Simulation summary

crystal & system & method & remark & thermodynamic transition level ε(0/-2) referenced to the valence band maximum of monoclinic HfO2 [eV] \\
\hline
O vacancy with 2 N in place of 2 O beside it near the interface of monoclinic HfO2(001) on amorphous SiO2 & at a depth of 0.2 Å in monoclinic HfO2 from interface 1 & r²SCAN & one site in one model; the defect moves or rebonds away from this site; includes a wider rearrangement of the stack; the same calculation in HSE06 missed its lab check & 4.00 \\